Q: What does PET-OMat-S (machine-learned potential) give for anatase TiO2 [I41/amd] (uniaxial ε_[001] = -2.25%, ε_⊥ = 0)?
A: The strain energy is 3.543 meV per atom and the uniaxial stress (tension positive) is -4.339 GPa.

Q: What does CHGNet 0.3.0 (machine-learned potential) give for K1 Nb1 O3 [Pm-3m] (biaxially strained by +2.25% in the (001) plane, cell otherwise fixed)?
A: The strain energy is 17.14 meV per atom and the ⟨σ_∥⟩ (tension positive) is 8.729 GPa.

Task: estimate the PBEsol+D3(BJ) result for Cs4 S4 Se1 [P-43m] ((111) biaxial strain, ε = +4.5%).
Answer: strain energy 9.938 meV per atom and ⟨σ_∥⟩ (tension positive) 0.901 GPa

Q: What does EAM (force field) give for Al5 Ni3 [P4/mmm] ((001) biaxial strain, ε = -2%) (remark: doubtful: it relaxed to a cell whose proportions differ from the given one's by over 8%)?
A: The strain energy is 3.361 meV per atom and the ⟨σ_∥⟩ (tension positive) is -2.262 GPa.

Task: estimate the DFT (PBE) result for a sheet of HfTiSe4 (+4% uniaxial strain along a shortest lattice vector, other dimensions held).
Answer: strain energy 10.41 meV per atom and σ_2D (uniaxial, tensile positive) 2.287 N/m

Q: What does MACE-MPA-0 (machine-learned potential) give for Al1 Ga1 O3 [R3m] ((0001) biaxial strain, ε = +2%)?
A: The strain energy is 10.93 meV per atom and the ⟨σ_∥⟩ (tension positive) is 8.430 GPa.

Q: What does DFT (PBEsol) give for Cd1 O10 Sn4 Zn1 [Amm2] ((010) biaxial strain, ε = -2%)?
A: The strain energy is 8.728 meV per atom and the ⟨σ_∥⟩ (tension positive) is -4.871 GPa.

Task: estimate the DFT (PBEsol) result for Cd1 O2 Zn1 [R3m] ((0001) biaxial strain, ε = -1%).
Answer: strain energy 1.470 meV per atom and ⟨σ_∥⟩ (tension positive) -1.588 GPa

Q: What does PET-OMat-S (machine-learned potential) give for Co1 Ni1 Ru1 Si6 [Imm2] ((001) biaxial strain, ε = -1%)?
A: The strain energy is 1.996 meV per atom and the ⟨σ_∥⟩ (tension positive) is -2.305 GPa.

Q: What does DFT (PBEsol) give for α-AlF3 [R-3c] (+1% biaxial strain in the (0001) plane)?
A: The strain energy is 0.359 meV per atom.

Task: estimate the DFT (PBE) result for Mo1 O6 W1 [Pmm2] (-1.5% [100] uniaxial strain) (remark: doubtful).
Answer: strain energy 3.721 meV per atom

Task: estimate the PET-OMAD-S (machine-learned potential) result for BaSrHf2O6 [Pmm2] (+2.4% uniaxial strain along [001]).
Answer: strain energy 5.265 meV per atom and uniaxial stress (tension positive) 4.964 GPa